r²SCAN+rVV10 predicts that SiMe3(OH) adsorbed on Si(111), with one H on each top Si atom (molecularly adsorbed at 0.87 per nm²) has a shortest non-bonded adsorbate H to surface H distance of 2.07 Å and a maximum change in Si–C bond length upon adsorption of 0.011 Å.